We ran vdW-DF2 on Si substituting for P (site 5 of 6) in indium gallium phosphide (In<sub>2</sub>GaP<sub>3</sub>) (space group P3m1, No. 156) (16.7% Si) (remark: doubtful) and found that its total spin moment m<sub>s</sub> of the cell is 0.084 μB and its highest spin moment of any atom is 0.052 μB.
We ran r2SCAN meta-GGA on N substituting for O (site 2 of 10) in Ta2NbVO10 (space group Pm) (5% N) and found that its total spin moment m<sub>s</sub> of the cell is 1 μB and its highest spin moment of any atom is 0.545 μB.
When a neutral Ca vacancy in SrCaGe (space group Pnma) (24-atom cell) is calculated with DFT (PBE) (remark: doubtful: the moment doesn't fit the electron count, so bands are partly filled on this k-mesh), the total spin moment m<sub>s</sub> of the cell is 1.155 μB and the highest spin moment of any atom is 0.058 μB.
When a neutral P vacancy defect in zinc-blende aluminum phosphide (54-atom cell) is calculated with PBE+D3 (remark: doubtful: the moment doesn't fit the electron count, so bands are partly filled on this k-mesh), the total spin moment m<sub>s</sub> of the cell is 0.750 μB and the highest spin moment of any atom is 0.035 μB.
We ran DFT (PBE) on C substituting for N (next to 3 Hf) in Hf3Ge3N8 (space group R3) (12.5% C) (remark: doubtful: the moment doesn't fit the electron count, so bands are partly filled on this k-mesh) and found that its total spin moment m<sub>s</sub> of the cell is 0.587 μB and its highest spin moment of any atom is 0.127 μB.
We ran r2SCAN meta-GGA on Y substituting for Ba in CaC2-type barium peroxide (1 in 8) and found that its total spin moment m<sub>s</sub> of the cell is 0.998 μB and its highest spin moment of any atom is 0.504 μB.
We ran AM05 on Ga substituting for Sn in ZrSnS<sub>2</sub>Se<sub>2</sub> (space group P3m1, No. 156) (1 in 4) (remark: doubtful) and found that its total spin moment m<sub>s</sub> of the cell is 0.015 μB and its highest spin moment of any atom is 0.004 μB.
When Ag substituting for Si (site 4 of 4) in silica (space group P1, No. 1) (1 in 8) is calculated with MS2, the total spin moment m<sub>s</sub> of the cell is 1 μB and the highest spin moment of any atom is 0.384 μB.
We ran rVV10 on vanadium substituting for Sn (site 2 of 2) in tin carbide (space group P6<sub>3</sub>mc, No. 186) (under +0.8% of biaxial strain in the (0001) plane, 25% V) and found that its total spin moment m<sub>s</sub> of the cell is 1 μB and its highest spin moment of any atom is 0.789 μB.
We ran MS2 on P substituting for Se (site 1 of 4) in SiSSe (space group P1, No. 1) (25% P) and found that its total spin moment m<sub>s</sub> of the cell is 1 μB and its highest spin moment of any atom is 0.270 μB.
When a neutral Cd vacancy defect (site 6 of 6) in Cd<sub>6</sub>TeS<sub>3</sub>Se<sub>2</sub> (space group Cm, No. 8) (36-atom cell) is calculated with DFT (PBE) (remark: doubtful), the total spin moment m<sub>s</sub> of the cell is 0.261 μB and the highest spin moment of any atom is 0.049 μB.
We ran DFT (PBE) on Hf substituting for Sc (site 2 of 2) in scandium aluminum nitride (ScAl<sub>3</sub>N<sub>4</sub>) (space group Cm, No. 8) (1 in 4) and found that its total spin moment m<sub>s</sub> of the cell is 0.935 μB and its highest spin moment of any atom is 0.202 μB.